First-principles data

- Y4Mn3Re3Ni2Si8 (I-42m, #121): SevenNet-l3i5 (machine-learned potential) transverse speed of sound in a polycrystal 2.696 km/s, elastic Debye temperature 355.1 K
- TiMo2Ge6 (C222, #21): GGA-PBEsol density of states within about 0.4 eV of the Fermi level 0.413 states/eV per atom
- YAlSn2 (P4/mmm), neutral Y-on-Sn antisite, 32-atom cell, from the pure elements: AM05 (remark: doubtful: it includes the strain energy of another functional's geometry) formation energy -0.19 eV
- trigonal Se (P3_121, #152), substitutional Mo, 1.85% Mo: DFT-LDA net spin moment of the cell 2 μB, largest spin moment on one atom 1.420 μB
- Sr2Mn2OSe2F2 (I4/mmm, #139): HSE calculated widest gap near the Fermi level 2.748 eV, calculated gap between filled and empty levels 2.748 eV, largest spin moment on one atom 4.242 μB
- Fe3Se4 (R-3, #148), S on the Se site (4-fold site), 1 in 16: GGA-PBEsol lattice constant a 8.977 Å, lattice constant c 10.12 Å, mean distance from the doped site to its 4 nearest neighbours 2.226 Å, change in volume per atom -0.986 %
- TaCo3Al2 (P4/mmm, #123): HSE density of states within about 0.4 eV of the Fermi level 0.336 states/eV per atom
- BaAu2GeS2Se2 (P2_12_12, #18): SCAN (remark: doubtful: it includes the strain energy of another functional's geometry) formation energy -0.83 eV/atom
- CoS2Cl2 (C2/m, #12), N on the S site (3-fold site), 1 in 12: r²SCAN net spin moment of the cell 0.999 μB, largest spin moment on one atom 0.258 μB
- Co2PtTe6 (P-31m, #162), (11-20) slab, 10.0 Å film: r²SCAN density of states within about 0.2 eV of the Fermi level 0.714 states/eV per atom
- zircon-type GdVO4, Pt on the vanadium site, 1 in 6: HSE (remark: doubtful) calculated widest gap near the Fermi level 2.027 eV
- Pd4Au (Immm), (001) surface, 20.8 Å film: r²SCAN+SOC density of states within about 0.2 eV of the Fermi level 1.707 states/eV per atom
- fergusonite-type CaMoO4, Ge on the Mo site, 1 in 4: r²SCAN net spin moment of the cell 2 μB, largest spin moment on one atom 0.645 μB
- Sr2Ag2PBi (P3m1), (11-20) surface, 4.6 Å film: GGA-PBEsol electron affinity 2.66 eV
- Sc5O2 (P-1, #2), Mo on the Sc site (site 3 of 3), 1 in 20: GGA-PBEsol density of states within about 0.4 eV of the Fermi level 0.955 states/eV per atom
- Ca2Rh (Fm-3m, #225), (111) slab, 7.9 Å film: HSEsol (remark: doubtful: it includes the strain energy of another functional's geometry) surface energy 0.59 J/m2
- MoSTe (P-6m2), P substituting for S, 1 in 8: HSE (remark: doubtful) net spin moment of the cell 0.500 μB, largest spin moment on one atom 0.053 μB
- Mg2PtPd (Cmmm, #65): r²SCAN lattice constant a 6.044 Å, lattice constant b 6.839 Å, lattice constant c 3.005 Å
- La4Te7 (Cmm2), neutral La vacancy, 33-atom cell, La-rich: BEEF-vdW (remark: doubtful: it includes the strain energy of another functional's geometry) formation energy 4.53 eV
- MgCd2Hg2Te5 (Cm), neutral Hg vacancy (site 1 of 2), 30-atom cell, from the pure elements: r²SCAN+SOC (remark: doubtful: it includes the strain energy of another functional's geometry) formation energy 1.87 eV
- Ca3La3Sn4 (Amm2, #38): GGA-PBEsol density of states within about 0.4 eV of the Fermi level 0.651 states/eV per atom
- SrCu2Al3 (Cmcm, #63), neutral Cu monovacancy, 24-atom cell, from the pure elements: GGA-PBEsol formation energy 1.46 eV
- MnFe2Ni3 (P4/nmm, #129): MEAM (force field) elastic constant C44 80.15 GPa, Poisson's ratio (Hill average) 0.328
- MgPd3P (P21/m), (010) surface, 7.8 Å film: HSE12s density of states within about 0.2 eV of the Fermi level 0.365 states/eV per atom
- GeSiO4 (P-421m), (001) surface, 11.2 Å film: GGA-PBEsol ionization potential 6.40 eV
- RuPdPtO6 (P312): r²SCAN+rVV10 magnetic moment 0.22 μB/atom
- Ti5Ni3 (P4/mmm), Mn substituting for Ti (14-fold site), 1 in 20: DFT-LDA (remark: doubtful: it includes the strain energy of another functional's geometry) substitution energy 0.35 eV
- MgTiAuAg (F-43m, #216), Ni on the Ag site, 1 in 8: HSE12 density of states within about 0.4 eV of the Fermi level 0.446 states/eV per atom
- Zn7SSe6 (Imm2, #44), neutral Zn monovacancy (site 3 of 4), 28-atom cell: r²SCAN (remark: doubtful) net spin moment of the cell 0.293 μB, largest spin moment on one atom 0.090 μB
- Ta5Ru6Cu (Immm, #71): HSE density of states within about 0.4 eV of the Fermi level 0.485 states/eV per atom
- PbGe3Sn8S8Te2Se2 (Cm): PET-MAD-S 1.6 (machine-learned potential) volume 26.9 Å³/atom
- ordered In0.8Ga0.2P0.4As0.6 (P1, #1), Ge on the P site (next to 1 Ga and 3 In), 1 in 6: r²SCAN calculated widest gap near the Fermi level 0.338 eV, calculated gap between filled and empty levels 0.000 eV